Simulation summary

With RPBE//r2SCAN+rVV10, we obtain for the reaction F* + H* → HF(g) (recombinative desorption) at an adatom and the nearest rest atom (Si-F and Ge-H) on otherwise clean Si(111)-2×2 with adatoms (1.54 nm² cell) (remark: not checked against measurements) a ΔE to the non-interacting products (reaction energy) of 1.98 eV, a pre-desorption reaction energy (to adsorbed products) of 1.83 eV and an energy required to desorb the gaseous product of 0.14 eV. With DD-PBE0 on HSE06 geometries, we obtain for substitutional technetium on the gallium site in zincblende gallium(III) phosphide (charge -1, spin 1/2, about C3v symmetry, nucleus: Ga with 4 P at 2.37 Å, 3.81 Å from the atom with the most spin, mean of 6 alike) a site spin magnetisation (Voronoi-cell integration) of 0.004 electrons. With optB88-vdW//rev-vdW-DF2, we obtain for the reaction Rh(CH2CHCH2)(CO)2* → Rh(CH2CHCH)(CO)2* + H* on Al/Rh-terminated RhAl(110) precovered with 15.8 Rh per nm² (1.01 nm² cell) (remark: the same calculation in rev-vdW-DF2 missed its lab check on clean surfaces' barriers) an ETS − E(gas-phase reactant) of -3.32 eV and a change in transition-state energy from the clean surface, with both energies relative to the gas of -1.62 eV. With LC-ωPBE-D3(BJ)/SMD//B3LYP-D4, we obtain for Si–C bond breaking by HF2⁻ ions in aqueous solution for Si(OH)3–CH2OH, a cluster model of an unexposed or plasma-treated low-k dielectric film (associative pathway, 3 additional explicit waters, etchant concentration 1 mol/L) (remark: this method missed its lab check) a complexation free energy at 25 °C (reactant complex minus separated reactants) of 14.1 kJ mol⁻¹. Calculations on Y_Hf–Sr_Hf in ordered Hf0.5Zr0.5O2 [Pc, #7] (polar orthorhombic phase, Hf and Zr in alternate (001) planes, charge 0, spin 1/2, about C1 symmetry, nucleus: O with 2 Zr at 2.07 to 2.08 Å, 1 Y at 2.25 Å and 1 Sr at 2.86 Å, 2.63 Å from the atom with the most spin) with DFT-HSE06 (remark: a lower, rearranged state exists) yield a ¹⁷O A-tensor eigenvalue of smallest magnitude of -2.08 MHz, a principal component of A(¹⁷O) with the second-largest magnitude of -2.30 MHz, a ¹⁷O principal hyperfine coupling constant (largest in magnitude) of -28.8 MHz and a core correction A1c to the ¹⁷O Fermi-contact hyperfine coupling of 7.39 MHz. With r2SCAN+rVV10//rev-vdW-DF2, we obtain for NH3* → NH2* + H* on Ir(111) precovered with 1.9 hfac nm⁻² (1.61 nm² cell, hfac: hexafluoroacetylacetonate) (remark: the same calculation in rev-vdW-DF2 missed its lab check on clean surfaces' barriers; any barrier to entering the layer is left out) an ETS − E(gas-phase reactant) of -0.02 eV. With DFT-r2SCAN, we obtain for H at the Σ3 (112)[1-10] symmetric tilt grain boundary in fcc Al (interstitial, 1.28 solute atoms per nm²) (remark: the solute changed the boundary's structure) a minimum H–Al separation of 1.82 Å and a solute-induced expansion normal to the boundary (relative to the clean boundary) of -0.10 Å. With PBEsol on r2SCAN+rVV10 geometries, we obtain for (0001)-oriented wurtzite Al0.67Sc0.33N between shorted (110)-oriented tungsten electrodes (8 cation planes thick, ordered alloy with zigzag chains of the rarer cation, bcc W strained to fit the film, abrupt single-domain model, with 2/3 N added for each outermost cation at its top interface, polarized away from the top interface) (remark: not checked against measurements; an electrode reconstructed) a ΔΦBn (top interface, vs. stoichiometric interface) of 0.83 eV. With ωB97M-V/C-PCM//B3LYP-D4, we obtain for Si–O bond cleavage in Si(OSiH3)F2-OSiH3 (a cluster model of SiO2) by HF2⁻ in aqueous solution (associative pathway, 2 additional explicit waters, etchant concentration 1 mol/L) (remark: this method missed its lab check) a complexation free energy at 25 °C (reactant complex minus separated reactants) of 23.6 kJ mol⁻¹, a ΔG‡(TS1) vs. separated reactants (Si–F formation, 25 °C) of 25.2 kJ mol⁻¹, a free energy of intermediate 1 (adduct) at 25 °C with respect to the separated reactants of 0.1 kJ mol⁻¹, a ΔG(separated reactants → TS2) for Si–F bond formation with transfer of H at 25 °C of 33.7 kJ mol⁻¹, a ΔG(IM2) relative to isolated reactants (adduct, T = 25 °C) of 26.6 kJ mol⁻¹ and a ΔG(separated reactants → adduct IM3) at 25 °C of -2.9 kJ mol⁻¹. With ωB97M-V/SMD//B3LYP-D4, we obtain for the transition state in the aqueous oxidation of the Si-H bond of Si(OSiH3)2(SiH3)-H (a cluster model of silicon's native oxide) by H2O2 with HCl (3 further explicit waters, etchant at 1 mol/L, its parts already together, one-step oxidation; at this point: Si-O forms, H-O forms, Si-H breaks, O-O breaks and 2 H transfers) a WBI(Si–H_leaving) of 0.63, an IAO charge on the central Si atom of 1.28 e, a q_IAO(leaving H) of -0.14 e and a Wiberg bond order of the Si–O bond being formed of 0.48. Calculations on vanadium replacing Si complexed with F replacing C in 4H-CSi [P63mc, #186] (4H polytype, charge 0, spin 1, on the hexagonal site of Si and the quasi-cubic site of C, about Cs symmetry, nucleus: Si with 4 C at 1.85 to 1.91 Å, 3.09 Å from the atom with the most spin, mean of 2 alike) with DD-PBE0 on HSE06 geometries (remark: the isotropic part lacks core polarization) yield a ²⁹Si Fermi contact term of -18.8 MHz and an anisotropic ²⁹Si hyperfine constant b (A∥ = a + 2b) of -0.98 MHz. Calculations on Zr_Hf–Si_Hf in monoclinic HfO2 [P21/c, #14] (charge -1, spin 1/2, about C1 symmetry, nucleus: O with 1 Si at 1.67 Å and 2 Hf at 2.11 to 2.19 Å, 1.67 Å from the atom with the most spin) with r2SCAN on HSE06 geometries yield a ¹⁷O CQ of -3.20 MHz and a site spin magnetisation (Voronoi-cell integration) of 0.051 electrons. With r2SCAN+rVV10, we obtain for MgCp2 adsorbed on bare Cu2O(111) (0.81 intact molecules per nm²) (remark: partly dissociated, with a bond stretched by over 18%; a bond of the surface opens) a distortion energy of the surface on adsorption of 2.18 eV, a ΔE_def of the adsorbate of 3.37 eV, an interaction energy of the deformed adsorbate and surface of -8.22 eV and a nonlocal correlation contribution to the adsorption energy (dispersion) of -0.75 eV. Calculations on Ag_i diffusion in sphalerite (SZn) (path: the lowest for long-range travel, charge +1) with DFT-r2SCAN (remark: a rival form or path lies close; an unconfirmed saddle; not checked against measurements) yield a lowest principal value of the elastic dipole difference, saddle point minus orientation-averaged ground state (positive = expansive) of -1.1 eV, a middle principal value of the elastic dipole difference between the transition state and the orientational average of the ground state, positive for expansion of 3.4 eV and a ΔP_max, largest principal elastic dipole of the transition state after subtracting the orientation-averaged ground-state dipole (positive for dilatation of the crystal) of 3.4 eV. With HSE06 on r2SCAN+rVV10 geometries, we obtain for polar o-Hf0.5Zr0.5O2 with 3.12% of the cations replaced by Sr and 1.56% of the O sites left vacant as compensation ((001) thin film under -1% biaxial strain, one quasirandom Zr16Hf15SrO63 supercell) (remark: not checked against measurements) a computed band gap Eg (counting any defect levels) of 5.2 eV. Calculations on InAlP2 (P-4m2) with Cd on 12.5% of the Al sites (1.4×10²¹ cm⁻³) (ordered alloy, periodic array of neutral dopants, at the undoped r2SCAN lattice, site symmetry -42m) with DFT-r2SCAN (remark: not checked against measurements) yield a mean nearest-neighbour distance of cadmium of 2.538 Å, an off-centre displacement of cadmium of 0.00 Å and a mean radius R1 of the replaced atom's first coordination shell in the dopant-free host of 2.389 Å. Calculations on an In atom (neighbours O at 2.05, 2.08, 2.11, 2.13 and 2.33 Å; nearest metal Ga at 2.99 Å; 3.94 Å from the defect) at interstitial H (charge +1; as a hydroxyl; nearest metals In at 2.4 Å, In at 2.6 Å, In at 2.6 Å, In at 2.8 Å and In at 2.9 Å) in amorphous InGaO_x (In/Ga = 3/1) with LAK on r2SCAN geometries (remark: such values missed their lab check, which had only other elements; a learned potential made the glass) yield a nuclear quadrupole interaction constant C_Q(¹¹⁵In) of 202 MHz and an EFG tensor asymmetry of 0.49. Calculations on the entrance complex for the Co(PF3)4 + CH4 abstraction channel of the gas-phase CoH(PF3)4 + CH3 reaction (doublet state) with PBE0-D3(BJ)//ωB97X-D3(BJ) (remark: not checked against measurements) yield an enthalpy minus the summed enthalpies of the isolated reactants, all at 298 K of -6.7 kJ mol⁻¹. With ωB97X-D3(BJ), we obtain for the transition state of the gas-phase abstraction Ta((CH3)3CN)(N(CH3)2)3 + CH3 → Ta((CH3)3CN)(CH3NCH2)(N(CH3)2)2 + CH4 (doublet path) a C-H distance (breaking bond) of 1.27 Å, an order of the breaking carbon-hydrogen bond from Mayer analysis of 0.61, a length of the developing carbon–hydrogen bond of 1.46 Å and a forming-bond C-H Mayer BO of 0.43. Calculations on Ge_As substitutional defect at a 90° Shockley partial with As core in AsB [F-43m, #216] (Burgers vector 1/6⟨112⟩, line along ⟨110⟩, glide plane (111), core structure: glide set, with the double-period reconstruction, one defect per 13.5 Å of line) with DFT-r2SCAN yield a Ge nearest-neighbour distance at the dislocation core (q = -1) of 2.03 Å, a Loewdin partial charge of the germanium atom at the dislocation core, for overall defect charge -1 of 0.40 e, a core-centre distance of the minimum-energy site, charge -1 of 0.9 Å and a percentage excess in Voronoi volume, in the pristine core, at its preferred site in charge state -1 of 10.3 %. With r2SCAN with half a core hole, we obtain for an O atom (of a hydroxyl; neighbours Ga at 1.97 Å (which has 5 O), In at 2.15 Å (6 O), Zn at 2.21 Å (5 O); H at 0.997 Å; 1.0 Å from the defect) at interstitial H (charge +1; as a hydroxyl; nearest metals Zn at 2.5 Å, Ga at 2.6 Å, In at 2.6 Å, Ga at 2.8 Å and Ga at 2.8 Å) in amorphous In-Ga-Zn-O (In:Ga:Zn = 1:4:1) (broadening of 1 eV, energy axis shifted so the ZnO peak matches experiment) (remark: not checked against measurements; a learned potential made the glass; includes a lasting rearrangement of the glass) an O K-edge XAS peak cross-section (1st of 2 peaks) of 0.46 Mb and a maximum cross-section σ_max of O K-edge absorption peak 2 of 2 of 1.67 Mb. Calculations on rocksalt-structured AlN with 8.33% of its cation sites taken by Sr and 8.33% by Hf (fully relaxed Al40Sr4Hf4N48 supercell, one special quasi-random structure) with DFT-r2SCAN (remark: not checked against measurements) yield an a-axis lattice parameter of 4.251 Å. Calculations on gaseous AsMe2(NHtBu) (name: (tert-butylamino)dimethylarsine) with ωB97M-V without VV10//ωB97X-D3(BJ) yield a molecular dipole moment of 1.06 D. With r2SCAN+rVV10, we obtain for the reaction NH2N(CH3)2(g) → NH2* + N(CH3)2* (dissociative adsorption; NH2 goes to the Al rest atom and N(CH3)2 to the Al adatom) at an adatom and the nearest rest atom (bare Al and bare Al) on clean AlN(0001)-(2×2) surface with Al adatoms (1.00 nm² supercell) a length of the new N-Al bond in the product (shorter of two) of 1.80 Å and a length of the new N-Al bond in the product (longer of two) of 1.91 Å.